According to r2SCAN meta-GGA, an In atom (bonded to 5 O; 3.50 Å from the defect) at interstitial H (charge +1; as a hydroxyl; nearest metals Zn at 2.5 Å, Zn at 2.5 Å, In at 2.8 Å, Zn at 3.4 Å and In at 3.5 Å) in low-density a-InGaZnO4 model with ρ = 5.53 g·cm⁻³ (remark: such values missed their lab check, which had only other elements; a learned potential made the glass; the sign means little, as η is near 1) has a quadrupole coupling C_Q of ¹¹⁵In of -229 MHz and a field-gradient asymmetry η of 0.91.